{"compound": "interstitial H near the interface of amorphous Al2O3 on β-Ga2O3(-201)", "system": "5.0 Å into the β-Ga2O3 from interface 2, bonded to 1 O at charge +1, bonded to 2 Ga at charge -1, Fermi level at the VBM of β-Ga2O3, against H2 molecules", "method": "HISS", "remark": "one site in one model; not checked against measurements", "formation energy (charge +1) [eV]": -3.76, "formation energy (charge -1) [eV]": 6.19}
{"compound": "a-TiO2", "system": "reaction Ti-O + H2S → Ti-SH + H-O of one molecule with one Ti-O bond, at the bond with the most stable TS found", "method": "rev-vdW-DF2 on r2SCAN+rVV10 geometries", "remark": "barely checked against measurements; a learned potential made the glass; probably about 0.2 eV too low, to judge by coupled cluster on molecules; the search is unsure in glasses with a metal; the molecule may have easier ways to react; the attacked bond doesn't fully break; includes the molecule's move from another atom, where it may react more easily", "activation barrier (from the molecule's lowest state beside the bond) [eV]": 0.40}
{"compound": "Al_Zr near the a-ZrO2/a-Al2O3 interface", "system": "site in the amorphous ZrO2 film, 2.7 Å off interface 1, CN = 8 (O)", "method": "HISS", "remark": "one site in one model; includes a wider rearrangement of the stack; involves a charge at which the stack's own anions bond to each other; not converged with the cell's size; the same calculation in HSE06 missed its lab check", "effective correlation energy U (charge 0) [eV]": -0.77}
{"compound": "single Cl atom inserted into amorphous Ru72B28", "system": "in one cell, at the highest saddle of the easiest endless path, with nearby atoms B 1.82, Ru 2.24, Ru 2.25, Ru 2.30, Ru 2.51, Ru 2.76, Ru 2.79, Ru 2.87 Å away, without zero-point energy", "method": "r²SCAN", "remark": "not checked against measurements; a most stable site has a host atom moved to another place, and a lower one may have been missed; for H in metallic glasses such barriers are mostly above the measured ones; a learned potential made the glass", "activation energy of diffusion [eV]": 2.45}
{"compound": "bare α-Al2O3(0001)", "system": "reaction SiH2Cl2 → SiH2Cl* + Cl* (dissociative adsorption), 1.37 nm² cell", "method": "transition-state theory on r2SCAN+rVV10", "remark": "this method missed its lab check on barriers", "log10 of the rate constant of crossing the barrier in s⁻¹ (from the adsorbed state, 100 °C)": 9.3, "log10 of the rate constant of crossing the barrier in s⁻¹ (from the adsorbed state, 200 °C)": 9.9, "log10 of the rate constant of crossing the barrier in s⁻¹ (from the adsorbed state, 300 °C)": 10.3, "log10 of the rate constant of crossing the barrier in s⁻¹ (from the adsorbed state, 400 °C)": 10.6}
{"compound": "c-elemental silicon", "system": "indium–carbon defect pair (In(Si)–C(Si)), charge 0, spin 1/2, about Cs symmetry, nucleus: Si with 4 Si at 2.36 Å, 3.78 Å from the atom with the most spin, mean of 2 alike, the lower in isotropic coupling's size of 2 such", "method": "HSE06", "remark": "the cell is far too small for this state", "net spin on the atom (in its Voronoi cell) [electrons]": 0.014, "net p spin on the atom (in its PAW sphere) [electrons]": 0.007}
{"compound": "a-SnO2", "system": "reaction Sn-O + NH3 → Sn-NH2 + H-O of one molecule with one Sn-O bond, attack on the Sn of an SnO6 unit at one 2.01 Å bond chosen for a low saddle point, leaving O shared by 3 Sn at 132° and 138° to that bond", "method": "r2SCAN+rVV10", "remark": "not checked against measurements; a learned potential made the glass; other bonds change too; the search is unsure in glasses with a metal", "energy of the molecule beside the bond before it reacts (relative to the free gas and the empty glass) [eV]": -0.44}
{"compound": "molecular O2 at an interstitial site in a-In-Zn-O (In:Zn atomic ratio 1:1)", "system": "electron chemical potential at the CBM, O2 gas reservoir", "method": "HSE06 (relaxed in HSE06)", "remark": "a learned potential made the glass; not checked against measurements, and a related check on crystals missed; without dispersion", "standard deviation over sites beside voids of the formation energy (charge 0) [eV]": 0.36}
{"compound": "an extra Rh atom in amorphous Ga2O3", "system": "charge -1, mean over cells' lowest sites", "method": "r²SCAN", "remark": "this method missed its lab check; a learned potential made the glass; charge or spin leaves the guest in some cells", "distance from Rh to its nearest atom [Å]": 1.96}
{"compound": "gallium(III) phosphide", "space_group": "F-43m", "system": "P recoil, one simulation of a primary knock-on atom with 4 bonds to gallium, 0 K cell of 144 atoms, launched with 14.3 eV roughly 3° off [-1-1-1] and 3° from head-on toward a bonded neighbor, launch line passing 0.1 Å from the gallium atom 2.4 Å ahead", "method": "r2SCAN molecular dynamics", "remark": "the pseudopotentials are a few % off in the closest collision", "time of the highest potential energy [fs]": 183.0, "distance of the struck atom from its site (at the highest potential energy) [Å]": 0.96, "closest Ga-Ga approach in the cell [Å]": 2.47, "closest Ga-P approach in the cell [Å]": 1.57, "closest P-P approach in the cell [Å]": 2.62}
{"compound": "ZrSSe (Se-Zr-S from the bottom) on ZrSe2 bilayer sliding from AbC AcB to AbC BaC stacking", "system": "bottom-up stacking notation, uppercase anions, strained into a commensurate 1×1 cell", "method": "HSE06-D3(BJ) on r2SCAN+rVV10 geometries", "remark": "not checked against measurements", "change in the electrostatic potential step (vacuum above minus below) [mV]": -120.2, "switchable 2D polarization (half the magnitude of the change in the vertical dipole per area) [pC/m]": 0.532}
{"compound": "W adatom on Si-precovered tetragonal WSi2(112) (Si termination plus 14.5 Si adatoms/nm²)", "system": "surface cell area 1.24 nm²", "method": "r2SCAN+rVV10//rev-vdW-DF2", "remark": "the same calculation in rev-vdW-DF2 missed its lab check on clean surfaces; an adsorbed state may be short-lived; the search may have missed a lower arrangement of the layer", "formation energy (against W(s)) [eV]": 0.66, "change in adsorption energy from the clean surface (positive if weaker) [eV]": -0.86}
{"compound": "clean Si0.5Ge0.5(100)-p(2×2) with buckled dimers", "system": "C atom (bonded to H and 2 C; C-C 1.38 to 1.43 Å) of intact adsorbed Ru(EtCp)2, θ = 0.82 nm⁻²", "method": "r2SCAN+rVV10", "remark": "one random arrangement of the alloy; partly dissociated, with a bond stretched by over 18%", "bond length C-H [Å]": 1.08, "height above the adsorbate-free surface's top heavy atom [Å]": 2.6}
{"compound": "C", "space_group": "Fd-3m", "system": "As on C's site next to Be on C's site, in its lowest form at each charge", "method": "HSE06", "transition level above the valence band top at a hydrostatic volume change of -1.5% (0/-1) [eV]": 2.184, "transition level above the valence band top at a hydrostatic volume change of +1.5% (0/-1) [eV]": 2.087, "transition level above the valence band top at -2% biaxial strain in the (001) plane in the most favourable orientation (0/-1) [eV]": 2.134, "transition level above the valence band top at +2% biaxial strain in the (001) plane in the most favourable orientation (0/-1) [eV]": 1.797, "transition level above the valence band top at -1% strain under uniaxial stress along [110] in the most favourable orientation (0/-1) [eV]": 2.173, "transition level above the valence band top at +1% strain under uniaxial stress along [110] in the most favourable orientation (0/-1) [eV]": 2.097}
{"compound": "zirconium boride", "space_group": "P6/mmm", "system": "vacancy-mediated migration of vanadium, substitutional on the Zr site, paired with V_Zr", "method": "r²SCAN", "remark": "not checked against measurements; may not be converged with the cell's size", "solute-vacancy binding energy (positive if they attract) [eV]": 0.31}
{"compound": "gas-phase dissociation Pt(CO)2(PMe3)⁺ → Pt(CO)(PMe3) + CO⁺", "method": "ωB97M-V//ωB97X-D3(BJ)", "remark": "not checked against measurements", "dissociation energy at 0 K [eV]": 8.22}
{"compound": "zinc metal", "space_group": "P6_3/mmc", "system": "decohesion between adjacent (11-20) planes, fracture between adjacent planes of atoms initially 1.30 Å apart", "method": "r²SCAN", "remark": "not checked against measurements", "rigid work of separation (both faces together, unrelaxed) [J/m²]": 2.63, "peak traction (in rigid separation) [GPa]": 16.6, "opening at the peak traction [Å]": 0.56, "rigid work of separation per broken bond [eV]": 0.30}
{"compound": "a-In-Ga-O (cation ratio In:Ga = 2:1)", "system": "O atom (of a hydroxyl; neighbours In at 2.19 Å (which has 6 O), In at 2.34 Å (6 O), In at 2.49 Å (6 O); H at 0.979 Å; 0.98 Å from the defect) at interstitial H (charge +1; as a hydroxyl; nearest metals In at 2.5 Å, In at 2.7 Å, In at 2.7 Å, In at 2.8 Å and In at 2.9 Å), broadened by 1 eV, energy scale aligned to the experimental peak of ZnO", "method": "LAK with a full core hole on r2SCAN geometries", "remark": "not checked against measurements; a learned potential made the glass", "peak cross-section of the O K-edge absorption (1st of 3 peaks) [Mb]": 0.87, "peak cross-section of the O K-edge absorption (2nd of 3 peaks) [Mb]": 0.95, "peak cross-section of the O K-edge absorption (3rd of 3 peaks) [Mb]": 1.03}
{"compound": "Ni(CH2CHCH2)Cp adsorbed on Al/Ni-terminated NiAl(110) precovered with 3.0 (Cp) per nm²", "system": "1.64 nm² cell", "method": "optB88-vdW//rev-vdW-DF2", "remark": "the same calculation in rev-vdW-DF2 missed its lab check on clean surfaces; the clean surface's cell may differ in width", "change in adsorption energy from the clean surface (positive if weaker) [eV]": -0.02}
{"compound": "OH-terminated m-HfO2(-111) (terminal OH: 2.3 nm⁻², bridging OH: 2.3 nm⁻²)", "system": "surface O atom (bonded to Hf, and to W of the adsorbate; accepting an H bond from O; level with the adsorbate-free surface's top heavy atom) beside the adsorbed product of the step O-W(NtBu)2(NMe2)* + H2O → O-W(NtBu)2(OH)* + HNMe2 (earlier: W(NtBu)2(NMe2)2 binds at O-H and loses NMe2 as HNMe2), θ = 0.76 nm⁻²", "method": "r2SCAN+rVV10", "remark": "the product may have lower forms", "bond length O-Hf [Å]": 2.09, "bond length O-W (to the adsorbate) [Å]": 1.85, "hydrogen-bond length from H to its acceptor (accepted from O) [Å]": 2.12}
{"compound": "the reaction Ru(CH2CHCH2)2(cod)* → Ru(CH2CHCH2)(cod)* + CH2CHCH2* on Ru(0001) precovered with 7.5 NH per nm²", "system": "1.59 nm² cell, cod: 1,5-cyclooctadiene", "method": "r2SCAN+rVV10//rev-vdW-DF2", "remark": "the same calculation in rev-vdW-DF2 missed its lab check on clean surfaces' barriers; the layer has a lower arrangement that the search missed; it binds differently on the clean surface; the clean surface's value is doubtful", "energy of the transition state less that on the clean surface, both relative to the gas [eV]": 1.73}
{"compound": "Mn adatom on Mo(211)", "method": "transition-state theory on PBEsol with r2SCAN+rVV10's prefactor", "remark": "the same calculation in r2SCAN+rVV10 missed its lab check on barriers", "rate per path of hopping in the easiest direction (25 °C) [s⁻¹]": 830000, "rate per path of hopping in the easiest direction (100 °C) [s⁻¹]": 1.7e+07, "rate per path of hopping in the easiest direction (250 °C) [s⁻¹]": 5.3e+08, "rate per path of hopping in the easiest direction (400 °C) [s⁻¹]": 3.6e+09}
{"compound": "a-In-Ga-O (cation ratio In:Ga = 1:2)", "system": "Ga atom (with a share of the trapped electrons; neighbours O at 1.83, 1.90 and 1.96 Å; nearest metal Ga at 2.41 Å; 2.01 Å from the defect) at an O vacancy (charge 0; the missing O was bonded to 3 Ga; nearest metals Ga at 1.6 Å, Ga at 2.0 Å, Ga at 2.1 Å, In at 3.3 Å and Ga at 3.4 Å)", "method": "LAK on r2SCAN geometries", "remark": "such values missed their lab check; a learned potential made the glass; includes a lasting rearrangement of the glass", "quadrupole coupling C_Q of ⁷¹Ga [MHz]": -31.8, "field-gradient asymmetry η": 0.28}
{"compound": "the reaction Si3H8* → SiH3SiH2SiH2* + H* on Si-terminated PtSi(011) (axes b < a < c) precovered with 5.1 F per nm²", "system": "1.58 nm² cell", "method": "harmonic transition-state theory on r2SCAN+rVV10//rev-vdW-DF2", "remark": "the same calculation in rev-vdW-DF2 missed its lab check on clean surfaces' barriers", "log10 of the backward rate constant in s⁻¹ (300 °C, per site at unit coverages)": 8.9}
{"compound": "(111) CaF2", "system": "reaction CaH2* → Ca vacancy + CaH2(g) at a top Ca atom (originally bonded to 7 F), 1.52 nm² surface cell", "method": "ωB97M-V//r2SCAN+rVV10", "remark": "not checked against measurements", "desorption energy of the etch product [eV]": 6.15}
{"compound": "α-cristobalite SiO2(101) with 2.4 OSiMe3 and 2.4 OH per nm²", "system": "Al atom (bonded to H and 2 C, and to O of the surface) of intact adsorbed AlHMe2, coverage 0.61 per nm²", "method": "HSE06 ΔSCF on r2SCAN+rVV10 geometries", "remark": "its lab check passed, but had no case like this; one of several forms of this termination; its calibration, in a metal, may not carry over", "core-level Al 2p3/2 binding energy (from the vacuum level of the adsorbate-free surface, calibrated to one measured line) [eV]": 77.46}
{"compound": "hafnon (hafnium orthosilicate)", "system": "silicon–lanthanum defect pair (Si(Hf)–La(Hf)), charge -2, spin 1/2, about C1 symmetry, nucleus: O with 1 Si at 1.63 Å and 1 Hf at 2.09 Å, 2.2 Å from the atom with the most spin", "method": "DD-PBE0 on HSE06 geometries", "isotropic ¹⁷O hyperfine coupling a [MHz]": -43.7, "axial ¹⁷O hyperfine coupling b (A∥ = a + 2b) [MHz]": -8.32, "net spin on the atom (in its Voronoi cell) [electrons]": 0.056}
{"compound": "aqueous cleavage of the Si-H bond of Si(OH)-H on an edge of a ten-atom cage cut from silicon and capped with H, as on a (100) face (a cluster model of silicon) by HF with H3O⁺", "system": "reactants plus 3 explicit H2O, preformed etchant complex conc. 1 M, associative mechanism", "method": "ωB97M-V/SMD//B3LYP-D4", "remark": "this method missed its lab check; the change with temperature is unreliable", "Gibbs energy barrier at 80 °C (largest rise from the reactants or any minimum reached first) [kJ/mol]": 83.2, "log10 of the Eyring rate per bond in s⁻¹ (80 °C, 1 mol/L of preassociated etchant)": 0.6}
{"compound": "η2-CuAl(001) (Al/Cu-terminated, axes b < c < a) with a CN adlayer", "system": "surface cell area 1.23 nm²", "method": "rev-vdW-DF2", "remark": "lies above a mixture of thinner and denser layers in rev-vdW-DF2", "work function (4.9 per nm²) [eV]": 5.43, "mean Bader charge per adsorbate (4.9 per nm²) [e]": -0.96}
{"compound": "hexagonal La2O3", "space_group": "P-3m1", "system": "Y on La's site next to a vacancy of O, in its lowest form at each charge", "method": "DD-r2SCAN", "remark": "not checked against measurements", "lowest principal value of the elastic dipole (positive if it expands the crystal) (charge +2, Fermi level at the valence band top) [eV]": -6.6, "middle principal value of the elastic dipole (positive if it expands the crystal) (charge +2, Fermi level at the valence band top) [eV]": -6.6, "highest principal value of the elastic dipole (positive if it expands the crystal) (charge +2, Fermi level at the valence band top) [eV]": 0.0}
{"compound": "aluminium nitride", "space_group": "P6_3mc", "system": "Ge substituting for Al at a c-type threading screw dislocation (TSD), b = [0001], line direction [0001], lowest-energy core found, one defect every 10.0 Å along the line", "method": "HSE06 on r2SCAN geometries", "remark": "the same calculation in r2SCAN missed its lab check in Si", "binding energy to the dislocation (positive if they attract, Fermi level 1.8 eV above the valence band) [eV]": 0.38, "binding energy to the dislocation (positive if they attract, Fermi level 3.94 eV above the valence band) [eV]": 2.50}
{"compound": "Ni adatom (on S face) on free-standing Janus 2H-WSSe monolayer", "method": "r2SCAN+rVV10", "most stable charge with Fermi level in mid gap [e]": 0.00}